First-principles data

1. sigma-9 (114)[1-10] symmetric tilt grain boundary in bcc W containing Mg, one solute per 0.85 nm² of boundary area: PBEsol (remark: the same calculation in r2SCAN missed its lab check) solute segregation energy to the lowest-energy site from a substitutional site in bulk W (negative if bound) -1.28 eV